Formula, Space group, Functional, Volume [Å³ per atom]
MgCrAs, P4/nmm, r²SCAN, 17.7